DFT results

HSE06 gives LaCu4Al8 intermetallic in Immm a mean density of states in a window of roughly ±0.4 eV centred on E_F of 0.226 states/eV per atom.

vdW-DF-C09 gives A15 AuV3 a mean density of states in a window of roughly ±0.4 eV centred on E_F of 1.417 states/eV per atom.

r²SCAN gives Zr substituting for Ta in TaMoAs4 in Cm (1 in 6) a mean density of states in a window of roughly ±0.4 eV centred on E_F of 0.393 states/eV per atom.

EV93 predicts that Si incorporated on the Ru sublattice in ruthenium boride RuB2 in Pmmn (12.5% Si) has a mean density of states in a window of roughly ±0.4 eV centred on E_F of 0.261 states/eV per atom.

r²SCAN gives Hf incorporated on the Y sublattice in cubic Laves phase Co2Y (1 in 8) a mean density of states in a window of roughly ±0.4 eV centred on E_F of 0.812 states/eV per atom, a spin polarization near E_F of -51.20 %, a total spin magnetic moment of the cell of 15.75 Bohr magnetons and a largest local spin magnetic moment μ_spin of 1.387 Bohr magnetons.

PBEsol gives the scandium rhodium boride ScRh3B4 in P63/m a mean density of states in a window of roughly ±0.4 eV centred on E_F of 0.183 states/eV per atom.

r2SCAN+rVV10 gives Ti2FeIr in Fm-3m a mean density of states in a window of roughly ±0.4 eV centred on E_F of 0.511 states/eV per atom, a spin polarization near E_F of 38.54 % and a largest local spin magnetic moment μ_spin of 1.944 Bohr magnetons.

PBEsol gives a neutral Sc vacancy (11-fold site) in Sc4Ir2Pt intermetallic in R-3m (28-atom cell) a mean density of states in a window of roughly ±0.4 eV centred on E_F of 0.544 states/eV per atom.

WC gives Cd incorporated on the Ca sublattice in Sr3Ca2Al5Sn intermetallic in P-6m2 (25% Cd) a mean density of states in a window of roughly ±0.4 eV centred on E_F of 0.469 states/eV per atom.

r²SCAN predicts that Ba2In5AlGa2 intermetallic in P-4m2 has a mean density of states in a window of roughly ±0.4 eV centred on E_F of 0.273 states/eV per atom and a mixing energy relative to Ba2In5Al3 and Ba2In5Ga3 in the P-4m2 structure of -1.851 meV/atom.

TM predicts that Ga incorporated on the Al sublattice (site 1 of 3) in Sr2MgIn3Al4 intermetallic in P-4m2 (1 in 16) has a mean density of states in a window of roughly ±0.4 eV centred on E_F of 0.285 states/eV per atom.

r²SCAN predicts that a neutral C vacancy (next to 2 Ti and 4 V) in TiVC in I-4m2 (30-atom cell) (remark: doubtful: the average over energy may be far from the value at the Fermi level itself, and can even change the other way) has a mean density of states in a window of roughly ±0.4 eV centred on E_F of 0.640 states/eV per atom.

mBEEF predicts that the lithium nickel phosphide LiNi2P2 in I4/mmm has a mean density of states in a window of roughly ±0.4 eV centred on E_F of 0.488 states/eV per atom.

r²SCAN gives Pd incorporated on the Pt sublattice (next to 6 Cu, 2 In and 4 Pt) in Pt3Cu2In intermetallic in C2/m (1 in 18) a mean density of states in a window of roughly ±0.4 eV centred on E_F of 0.367 states/eV per atom.

rev-vdW-DF2 gives Ga incorporated on the Al sublattice (12-fold site) in Co5Al6 intermetallic in C2/m (1 in 18) a mean density of states in a window of roughly ±0.4 eV centred on E_F of 0.458 states/eV per atom.

r2SCAN+SOC gives MoCo3Si4 in R3 a mean density of states in a window of roughly ±0.4 eV centred on E_F of 0.687 states/eV per atom.

r²SCAN gives the titanium telluride Ti2Te3 in R-3 a mean density of states in a window of roughly ±0.4 eV centred on E_F of 0.734 states/eV per atom.

r²SCAN gives Sr2Au3Al6 intermetallic in P31m a mean density of states in a window of roughly ±0.4 eV centred on E_F of 0.389 states/eV per atom.

PBEsol gives a neutral O vacancy (4-fold site) in In6ReO12 in R-3 (38-atom cell) a mean density of states in a window of roughly ±0.4 eV centred on E_F of 0.207 states/eV per atom, a spin polarization near E_F of 40.59 %, a total spin magnetic moment of the cell of 1.98 Bohr magnetons and a largest local spin magnetic moment μ_spin of 0.454 Bohr magnetons.

v2-sregTM predicts that Ge incorporated on the Al sublattice in Sc9ZrAl2 intermetallic in P4/mmm (1 in 4) has a mean density of states in a window of roughly ±0.4 eV centred on E_F of 1.345 states/eV per atom.

PBEsol gives a neutral Mo-on-Nb antisite (next to 6 Mo, 6 Nb and 2 Pt) in Nb6Mo5Pt intermetallic in C2/m (24-atom cell) a mean density of states in a window of roughly ±0.4 eV centred on E_F of 0.627 states/eV per atom.

HSE12s predicts that a neutral Zr-on-Ga antisite in zirconium gallium tin nitride Zr4GaSnN2 in P-6m2 (32-atom cell) has a mean density of states in a window of roughly ±0.4 eV centred on E_F of 0.389 states/eV per atom.

HSE06 predicts that a neutral Pt vacancy (next to 1 Ca, 4 Pt, 3 Sn and 3 Y) in CaYPt4Sn2 intermetallic in P-6m2 (32-atom cell) has a mean density of states in a window of roughly ±0.4 eV centred on E_F of 0.420 states/eV per atom.

r2SCAN+D3(BJ) predicts that a neutral Li interstitial in Hf2ZrSnSe8 in P2/m (24-atom cell) has a mean density of states in a window of roughly ±0.4 eV centred on E_F of 0.169 states/eV per atom.